Computed values

We ran r²SCAN+rVV10 on 1T-zirconium disulfide and found that its mass per unit volume is 3.76 g cm⁻³, its formation energy with respect to competing phases is -55 meV per atom and its cohesive energy per atom is 5.84 eV/atom. As measured, ZrS2 (P-3m1) has a density of 3.87 g/cm³ (C6 (CdI2 type), 298 K) and a cohesive energy of 5.98 eV per atom (heats of formation).
We ran r2SCAN meta-GGA on Li2AgAu [Fm-3m] and found that its mass per unit volume is 8.76 g cm⁻³, its formation energy with respect to competing phases is -9 meV per atom, its cohesive energy per atom is 2.73 eV/atom and its Fermi-level density of states is 0.23 per eV per atom.
When monoclinic LiAgSnS3 (lithium silver tin sulfide) [Cc, monoclinic] is calculated with r²SCAN+rVV10, the mass per unit volume is 4.02 g cm⁻³, the formation energy with respect to competing phases is 26 meV per atom and the cohesive energy per atom is 3.59 eV/atom.
We ran r²SCAN+rVV10 on CsTlSb2O4 [C2] and found that its mass per unit volume is 6.00 g cm⁻³, its formation energy with respect to competing phases is 19 meV per atom and its cohesive energy per atom is 3.94 eV/atom.
When cubic strontium indate [Fd-3m, cubic] is calculated with r2SCAN meta-GGA, the mass per unit volume is 5.96 g cm⁻³ and the cohesive energy per atom is 4.75 eV/atom.
We ran r2SCAN meta-GGA on orthorhombic AgCs2GeCl5 [Ima2, orthorhombic] and found that its mass per unit volume is 3.40 g cm⁻³, its formation energy with respect to competing phases is 38 meV per atom and its cohesive energy per atom is 3.10 eV/atom.
When BaCaSi2O6 [P4/mmm] is calculated with r2SCAN meta-GGA, the mass per unit volume is 5.47 g cm⁻³ and the cohesive energy per atom is 5.94 eV/atom.
When CsBe2Cl5 [P31m] is calculated with r²SCAN+rVV10, the mass per unit volume is 2.84 g cm⁻³, the formation energy with respect to competing phases is -3 meV per atom and the cohesive energy per atom is 3.81 eV/atom.
We ran r2SCAN meta-GGA on orthorhombic intermetallic ZrGa2 [Imma, orthorhombic] and found that its mass per unit volume is 7.33 g cm⁻³, its formation energy with respect to competing phases is -20 meV per atom, its cohesive energy per atom is 4.43 eV/atom and its Fermi-level density of states is 0.15 per eV per atom.
When orthorhombic K2PdH3 (potassium palladium hydride) [Immm, orthorhombic] is calculated with r²SCAN+rVV10, the mass per unit volume is 3.14 g cm⁻³, the formation energy with respect to competing phases is 34 meV per atom, the cohesive energy per atom is 2.51 eV/atom and the Fermi-level density of states is 0.14 per eV per atom.
We ran r2SCAN meta-GGA on orthorhombic VCrSi4 (vanadium chromium silicide) [F222, orthorhombic] and found that its mass per unit volume is 4.92 g cm⁻³, its formation energy with respect to competing phases is 51 meV per atom, its cohesive energy per atom is 4.79 eV/atom and its Fermi-level density of states is 0.17 per eV per atom.
We ran r2SCAN meta-GGA on hexagonal intermetallic CaPdIn [P-62m, hexagonal] and found that its mass per unit volume is 6.42 g cm⁻³, its formation energy with respect to competing phases is 23 meV per atom, its cohesive energy per atom is 3.61 eV/atom and its Fermi-level density of states is 0.59 per eV per atom.
When L12 Pd3La is calculated with r2SCAN meta-GGA, the mass per unit volume is 10.26 g cm⁻³, the formation energy with respect to competing phases is -59 meV per atom, the cohesive energy per atom is 4.88 eV/atom and the Fermi-level density of states is 0.23 per eV per atom.
We ran r²SCAN+rVV10 on Cs3Sb2I9 [P-3m1] and found that its mass per unit volume is 4.69 g cm⁻³, its formation energy with respect to competing phases is -46 meV per atom and its cohesive energy per atom is 2.53 eV/atom.
We ran r2SCAN meta-GGA on tetragonal Tl2PdCl4 (thallium palladium chloride) [P4/mmm, tetragonal] and found that its mass per unit volume is 5.04 g cm⁻³, its formation energy with respect to competing phases is -8 meV per atom and its cohesive energy per atom is 2.93 eV/atom.
When rhombohedral CoScO3 (cobalt scandium oxide) [R3c, rhombohedral] is calculated with r²SCAN+rVV10, the mass per unit volume is 5.21 g cm⁻³, the formation energy with respect to competing phases is 86 meV per atom and the cohesive energy per atom is 6.11 eV/atom.
We ran DFT (PBEsol) on rhombohedral intermetallic PdCu4Ga2 [R-3m, rhombohedral] and found that its mass per unit volume is 9.34 g cm⁻³ and its Fermi-level density of states is 0.31 per eV per atom.
We ran DFT (PBEsol) on orthorhombic Nb3BN [Cmcm, orthorhombic] and found that its mass per unit volume is 8.09 g cm⁻³ and its Fermi-level density of states is 0.40 per eV per atom.
When potassium tetrasilicate wadeite is calculated with r²SCAN+rVV10, the mass per unit volume is 3.11 g cm⁻³, the formation energy with respect to competing phases is -20 meV per atom and the cohesive energy per atom is 6.03 eV/atom. When K2Si4O9 (phase not stated) is measured, the density is 2.335 g/cm³.
We ran r²SCAN+rVV10 on tetragonal Rb2KPtH3 (rubidium potassium platinum hydride) [P4/mmm, tetragonal] and found that its mass per unit volume is 4.23 g cm⁻³, its formation energy with respect to competing phases is 50 meV per atom and its cohesive energy per atom is 2.56 eV/atom.
When rhombohedral SnTaS2 (tin tantalum sulfide) [R-3m, rhombohedral] is calculated with vdW-DF-cx, the mass per unit volume is 7.38 g cm⁻³ and the Fermi-level density of states is 0.488 per eV per atom. Experimentally, SnTaS2 (P63/mmc) has a density of 7.31 g/cm³ (density from cell, neutron powder diffraction).
We ran r²SCAN+D4 on cubic intermetallic YbPt2 [Fd-3m, cubic] and found that its mass per unit volume is 17.08 g cm⁻³, its formation energy with respect to competing phases is -141 meV per atom and its Fermi-level density of states is 1.16 per eV per atom.
We ran DFT (PBEsol) on orthorhombic ThRuSi2 (thorium ruthenium silicide) [Cmcm, orthorhombic] and found that its mass per unit volume is 8.84 g cm⁻³ and its Fermi-level density of states is 0.68 per eV per atom.
When tetragonal Yb2InGe2 (ytterbium indium germanide) [P4/mbm, tetragonal] is calculated with r2SCAN meta-GGA, the mass per unit volume is 8.89 g cm⁻³, the formation energy with respect to competing phases is -31 meV per atom, the cohesive energy per atom is 3.56 eV/atom and the Fermi-level density of states is 0.88 per eV per atom.
When PbBi2Ta2O9 [I4/mmm] is calculated with r2SCAN meta-GGA, the mass per unit volume is 9.91 g cm⁻³, the formation energy with respect to competing phases is 29 meV per atom and the cohesive energy per atom is 5.73 eV/atom.
When orthorhombic Cs2BiH (cesium bismuth hydride) [Pnma, orthorhombic] is calculated with r2SCAN meta-GGA, the mass per unit volume is 4.47 g cm⁻³ and the formation energy with respect to competing phases is -6 meV per atom.
When tetragonal MgThN2 (magnesium thorium nitride) [I41/amd, tetragonal] is calculated with r2SCAN meta-GGA, the mass per unit volume is 7.56 g cm⁻³ and the cohesive energy per atom is 5.65 eV/atom.
When monoclinic antimonyl chloride [P21/m, monoclinic] is calculated with r²SCAN+rVV10, the mass per unit volume is 4.38 g cm⁻³, the formation energy with respect to competing phases is 23 meV per atom and the cohesive energy per atom is 3.63 eV/atom. As measured, SbOCl (P21/c) has a density of 4.31 g/cm³ (directly measured density).
We ran r²SCAN+D4 on monoclinic antimony(III) oxyfluoride [P21/c, monoclinic] and found that its mass per unit volume is 5.38 g cm⁻³.
We ran r²SCAN+rVV10 on tetragonal AlAgGeTe4 [I-4, tetragonal] and found that its mass per unit volume is 5.51 g cm⁻³, its formation energy with respect to competing phases is -6 meV per atom and its cohesive energy per atom is 3.25 eV/atom.
When orthorhombic intermetallic SrPdIn [Pnma, orthorhombic] is calculated with r2SCAN meta-GGA, the mass per unit volume is 6.86 g cm⁻³, the formation energy with respect to competing phases is -16 meV per atom, the cohesive energy per atom is 3.49 eV/atom and the Fermi-level density of states is 0.49 per eV per atom.
When orthorhombic BaPdS2 (barium palladium sulfide) [Cmcm, orthorhombic] is calculated with r2SCAN meta-GGA, the mass per unit volume is 4.94 g cm⁻³, the formation energy with respect to competing phases is 5 meV per atom and the cohesive energy per atom is 4.45 eV/atom.